| formula | space group | system | functional | remark | result |
|---|---|---|---|---|---|
| La₂Pd₂O₅ | P4₂/m, tetragonal | interstitial hydrogen (Hᵢ) | r2SCAN with HSE06 band edges | - | zero-phonon energy for hole capture at a centre of charge -1 2.09 eV; Franck-Condon shift d_FC for capture of a hole by a center of charge -1 0.57 eV; ⟨ħω⟩ (h⁺ capture, initial q = -1) 129 meV; classical activation energy for non-radiative capture of a hole by the defect with charge -1 1.00 eV; luminescence peak if a centre of charge -1 captures a hole radiatively 1.52 eV; FWHM at 300 K of the luminescence from hole capture by a centre of charge -1 0.64 eV |
| C₁₁H₁₀Cl₂CuIN₂S₂(010) surface | P1̄, triclinic | HCl-terminated, with H beneath, from the bulk band edges | r2SCAN+rVV10 | - | E_vac − E_VBM 4.78 eV |
| KCuZrS₃ | Cmcm, orthorhombic | sulfur self-interstitial (Sᵢ), Δμ at the growth limit of lowest defect ΔH_f | r2SCAN with HSE06 band edges | further charges may be stable | defect formation energy E^f for a mid-gap Fermi level 1.55 eV |
| Zr₂V₂C₃(100) surface | C2/m, monoclinic | terminated by half a plane of C, with Zr beneath | DFT-r2SCAN | - | vertical relaxation of surface carbon (negative towards the centre of the slab) -0.21 angstrom |
| 3C-SiC | - | migration of the calcium interstitial, doubly positive | DFT-HSE06 | this method missed its lab check | migration energy barrier for 3D percolation 1.46 eV |
| Ag₂BiSbSe₄ | Imma, orthorhombic | substitutional fluorine on the selenium site (FSe), 8i, frac. coords. 0.24 0.25 0.0, growth conditions minimizing the defect's E_form | r2SCAN with HSE06 band edges | further charges may be stable | defect formation energy E^f for a mid-gap Fermi level 0.87 eV |
| hexagonal La₂O₃ | P3̄m1, trigonal | substitutional germanium on the lanthanum site next to substitutional hafnium on the lanthanum site (GeLa–HfLa) | DFT-HSE06 | - | total magnetic moment in charge state +2 0 μ_B |
| Mg₅Se₄S | Immm, orthorhombic | substitutional fluorine on the selenium site (FSe), 4j, frac. coords. 0.5 0 0.3 | DFT-HSE06 | - | (+/0) thermodynamic transition level above the valence band edge 2.68 eV; (+/0) thermodynamic transition level below the conduction band edge 0.01 eV |
| Ag₂PdIrF₈(110) surface | P1̄, triclinic | F-terminated, with F, F and AgF beneath | DFT-r2SCAN | - | vertical relaxation of surface fluorine (negative towards the centre of the slab) -0.01 angstrom |
| chalcopyrite CdSiP₂ | - | phosphorus on the cadmium site (PCd) | r2SCAN with HSE06 band edges | - | (3+/2+) thermodynamic transition level above the valence band edge 0.10 eV; (3+/2+) thermodynamic transition level below the conduction band edge 1.91 eV; (2+/+) thermodynamic transition level above the valence band edge 0.43 eV; (2+/+) thermodynamic transition level below the conduction band edge 1.58 eV; (+/0) thermodynamic transition level above the valence band edge 1.02 eV; (+/0) thermodynamic transition level below the conduction band edge 1.00 eV |
| 2H-MoS2 | P63/mmc | C on S's site next to C on S's site | DFT-HSE06 | - | (0/−) thermodynamic transition level above the valence band edge 0.35 eV; (0/−) thermodynamic transition level below the conduction band edge 1.09 eV; (−/2−) thermodynamic transition level above the valence band edge 0.87 eV; (−/2−) thermodynamic transition level below the conduction band edge 0.57 eV |
| Na6MgS4 | P63mc | interstitial Mg | r2SCAN with HSE06 band edges | further charges may be stable | FWHM at 300 K of the luminescence from hole capture by a centre of charge 0 0.58 eV |
| HfTi₃N₄ | Pm3̄m, cubic | isolated Al solute atom | DFT-r2SCAN | it replaces Hf | enthalpy of solution at saturation 0.83 eV; volume change ΔV -7.7 Å³ per solute atom |
| zircon-type HfSiO₄ | - | substitutional nitrogen on the oxygen site next to substitutional phosphorus on the silicon site (NO–PSi) | DFT-HSE06 | N_O–P_Si(-4) has rearranged away from the named sites; some electrons of N_O–P_Si(-4) may be the host's own; shallow levels aren't counted | minimum stable charge -4 e |
| CeMnAsO(101) surface | P4/nmm, tetragonal | Ce-terminated, with MnO beneath | DFT-r2SCAN | - | magnetization integrated within the sphere around each topmost Ce atom 0.92 μ_B; magnetization integrated within the sphere around each topmost Mn atom 4.02 μ_B |
| GaN | - | substitutional fluorine on the nitrogen site next to substitutional germanium on the gallium site (FN–GeGa) | DFT-r2SCAN | - | metastable (3+/2+) thermodynamic transition level above the valence band edge 0.86 eV; metastable (2+/+) thermodynamic transition level above the valence band edge 0.87 eV |